Calculated properties

| crystal | system | functional | remark | result |
|---|---|---|---|---|
| amorphous-phase La$_2$Si$_2$O$_7$ | reaction La-O + NH3 → La-NH2 + H-O of one molecule with one La-O bond, at one 2.36 Å bond picked for a low transition state, with the attacked La bonded to 7 O, and the leaving O to 3 La at angles of 109° and 110° to the bond | transition-state theory on r2SCAN+rVV10 | not checked against measurements; a learned potential made the glass; other bonds change too; the attacked bond doesn't fully break; no tunnelling or back reaction | log10 of the prefactor in s⁻¹ (including the zero-point term, 25 °C) 15.1; log10 of the prefactor in s⁻¹ (including the zero-point term, 400 °C) 14.0; log10 of the prefactor in s⁻¹ (including the zero-point term, 900 °C) 13.7 |
| amorphous-phase GeO$_2$ | reaction Ge-O + HCl → Ge-Cl + H-O of one molecule with one Ge-O bond, at one 1.75 Å bond picked for a low transition state, with the attacked Ge bonded to 4 O, and the leaving O to 2 Ge at an angle of 119° to the bond | transition-state theory on r2SCAN+rVV10 | not checked against measurements; a learned potential made the glass; other bonds change too; the highest of 3 saddles; rough, as the saddle's unstable mode wasn't resolved; a higher saddle may lie on the way; no tunnelling or back reaction | log10 of the prefactor in s⁻¹ (including the zero-point term, 25 °C) 11.7; log10 of the rate constant in s⁻¹ (once the molecule is beside the bond, 400 °C) 8.4; log10 of the rate per bond in s⁻¹ (in equilibrium with the gas at 1 bar, 400 °C) 5.3; log10 of the prefactor in s⁻¹ (including the zero-point term, 400 °C) 11.4; log10 of the rate constant in s⁻¹ (once the molecule is beside the bond, 900 °C) 9.6; log10 of the rate per bond in s⁻¹ (in equilibrium with the gas at 1 bar, 900 °C) 5.3 |
| amorphous-phase GeS$_2$ | reaction S-S + HCl → S-Cl + H-S of one molecule with one S-S bond, at one 2.06 Å bond picked for a low product, with the attacked S bonded to 1 S and 1 Ge, and the leaving S to 1 S and 1 Ge at an angle of 114° to the bond | transition-state theory on r2SCAN+rVV10 | not checked against measurements; a learned potential made the glass; no tunnelling or back reaction | log10 of the prefactor in s⁻¹ (including the zero-point term, 900 °C) 11.5 |
| boron-doped amorphous silica (4 B per 15 Si, Si$_{30}$B$_8$O$_{72}$ supercell) | reaction B-O + H2 → B-H + H-O of one molecule with one B-O bond, at one 1.37 Å bond picked for a low transition state, with the attacked B bonded to 3 O, and the leaving O to 1 B and 1 Si at an angle of 124° to the bond | transition-state theory on r2SCAN+rVV10 | not checked against measurements; the glass is a bond-switching model; no tunnelling or back reaction | log10 of the prefactor in s⁻¹ (including the zero-point term, 900 °C) 10.8 |
| amorphous SiOₓ with x = 1.5 (modelled as Si44O66) | reaction Si-O + H2 → Si-H + H-O of one molecule with one Si-O bond, at one 1.66 Å bond picked for a low transition state, with the attacked Si bonded to 2 O and 2 Si, and the leaving O to 2 Si at an angle of 147° to the bond | transition-state theory on r2SCAN+rVV10 | not checked against measurements; the glass is a bond-switching model; no tunnelling or back reaction | log10 of the prefactor in s⁻¹ (including the zero-point term, 900 °C) 10.1 |
| amorphous-phase Si$_4$O$_5$N$_2$ | reaction Si-O + HCl → Si-Cl + H-O of one molecule with one Si-O bond, at one 1.64 Å bond picked for a low transition state and for a low product, with the attacked Si bonded to 3 O and 1 N, and the leaving O to 2 Si at an angle of 94° to the bond | transition-state theory on r2SCAN+rVV10 | not checked against measurements; a learned potential made the glass; no tunnelling or back reaction | log10 of the prefactor in s⁻¹ (including the zero-point term, 900 °C) 11.7 |
| amorphous SiOCN network in which 11% of the atoms are hydrogen (simulation cell Si$_{40}$O$_{40}$N$_{18}$C$_{10}$H$_{14}$) | reaction Si-O + HCl → Si-Cl + H-O of one molecule with one Si-O bond, at one 1.62 Å bond picked as typical, with the attacked Si bonded to 3 O and 1 N, and the leaving O to 2 Si at an angle of 120° to the bond | transition-state theory on r2SCAN+rVV10 | not checked against measurements; the glass is a bond-switching model; rough, as the saddle's unstable mode wasn't resolved; the attacked bond doesn't fully break; a higher saddle may lie on the way; no tunnelling or back reaction | log10 of the prefactor in s⁻¹ (including the zero-point term, 25 °C) 11.4; log10 of the rate constant in s⁻¹ (once the molecule is beside the bond, 400 °C) -3.1; log10 of the rate per bond in s⁻¹ (in equilibrium with the gas at 1 bar, 400 °C) -8.9; log10 of the prefactor in s⁻¹ (including the zero-point term, 400 °C) 11.9; log10 of the rate constant in s⁻¹ (once the molecule is beside the bond, 900 °C) 3.4; log10 of the rate per bond in s⁻¹ (in equilibrium with the gas at 1 bar, 900 °C) -2.7 |